Simulation summary

Task: estimate the mBEEF result for trigonal VHf3S4Te4 (space group P3m1, trigonal) (under +2.4% shear between [11-20] and [0001]) (remark: doubtful: the cells may differ in a second way, such as a distortion that only some of them made, so their differences needn't come from the stated change).
Answer: density of states within about 0.4 eV of the Fermi energy 0.293 states/eV per atom, DOS spin polarization near EF 29.11 % and maximum site-projected spin moment 1.726 μ_B

Q: What does r2SCAN give for tetragonal LaVO4 (space group I4_1/a, tetragonal)?
A: The stiffness matrix element C33 is 187.8 GPa, the stiffness matrix element C44 is 50.52 GPa, the ν (Hill average) is 0.341, the aggregate compressional wave velocity VP is 6.177 km/s, the speed of sound (shear waves, polycrystal) is 3.032 km/s and the Debye temperature ΘD from the average sound velocity is 426.2 K.

Q: What does SCAN give for cubic Au2Ge (space group Fm-3m, cubic)?
A: The formation enthalpy is 0.02 eV per atom.

Task: estimate the PBEsol result for R-phase BiFeO3 (under +5.4% shear between [0001] and [11-20]).
Answer: calculated electronic band gap 0.83 eV